When Ca2LiGa3Al4 (P-4m2) (on the lattice of Ca2CuGa3Al4) is calculated with PBEsol, the B0 is 66 GPa. When PbGeSeO₆ (P312, #149) (+1.5% [0001] uniaxial strain) is calculated with MACE-MPA-0 (machine-learned potential), the volume is 13 Å³/atom. When Ag₂CuIn₂ (C2/m, #12) (biaxial ε∥ = +3%, (010) plane) is calculated with PBEsol, the volume is 19 Å³/atom. When Ti2TaCu6 (P6/mmm) is calculated with PBEsol, the volume is 13 Å³/atom. When Y₂MnPt₉ (I4/mmm, #139) (same cell size and shape as Sc₂MnPt₉) is calculated with PBEsol, the average nearest-neighbour interatomic distance is 2.741 angstrom and the average of the 12 shortest interatomic distances from the Y site is 2.790 angstrom. When Ni₈Zn (I4/mmm, #139) is calculated with r2SCAN, the polycrystalline shear wave velocity is 3.209 km s⁻¹ and the Debye temperature derived from elastic moduli is 483.8 K. When LaLuAl2O6 (P4/mmm) (at 12 GPa) is calculated with HSE06+BSE, the refractive index at λ = 589 nm from the Bethe–Salpeter equation is 2.162. When ordered AlP₀.₂As₀.₄Sb₀.₄ (I4̄m2, #119) (same cell size and shape as Ga₅PAs₂Sb₂) is calculated with HSE06, the calculated Eg^dir is 1.522 eV and the hole conductivity effective mass (directional harmonic mean) is 0.248 m0. When Hf3PbO (Cmcm) (-2% biaxial strain in the (010) plane) is calculated with r2SCAN, the N(E) within ~0.2 eV of EF is 0.488 states/eV per atom and the average in-plane stress (σxx + σyy)/2 (tensile > 0) is -3.737 GPa. When Ta₃Co₂ (I4/mmm, #139) is calculated with MACE-MPA-0 (machine-learned potential), the B0 is 199 GPa. We ran EAM (force field) on CoPd₂Cu₄ (R3m, #160) and found that its lowest optical-branch frequency at the BZ center (negative for an imaginary mode) is 37.78 cm⁻¹. When CdHg₅SSe₅ (P3m1, #156) is calculated with PBEsol, the B0 is 52 GPa. We ran PBEsol on BaCu₂AlS₄ (I4̄2m, #121) and found that its N(E) within ~0.2 eV of EF is 0.461 states/eV per atom. When YAuZn2Ge (I4mm) is calculated with HSE06, the lowest optical-branch frequency at the BZ center (negative for an imaginary mode) is 75.03 cm⁻¹. We ran PET-OMat-S (machine-learned potential) on V₄PbC₂As (P6̄m2, #187) (same cell size and shape as V₄GaC₂As) and found that its B0 is 236 GPa. When Cu2CoAl3 (P4/mmm) is calculated with PBEsol, the N(E) within ~0.2 eV of EF is 0.336 states/eV per atom, the near-EF spin polarization is -16.70 % and the maximum spin magnetic moment on a single atom is 0.474 Bohr magnetons.